We ran PET-OMat-S (machine-learned potential) on a 2D sheet of In₃AlGa₂Se₃Te₃ (remark: doubtful: the cell and its end members may not have kept one structure) and found that its mixing enthalpy ΔH_mix with respect to InGaSeTe and InAlSeTe in the same 2D structure is -4.538 meV per atom. When a 2D sheet of In₄Al₃GaSe₄Te₄ is calculated with PET-OMAD-S (machine-learned potential) (remark: doubtful: the cell and its end members may not have kept one structure), the mixing enthalpy ΔH_mix with respect to InGaSeTe and InAlSeTe in the same 2D structure is -2.419 meV per atom. When a sheet of In2AlGaSe2Te2 is calculated with WC (remark: doubtful: it includes the strain energy of another functional's geometry), the mixing enthalpy ΔH_mix with respect to InGaSeTe and InAlSeTe in the same 2D structure is -2.693 meV per atom.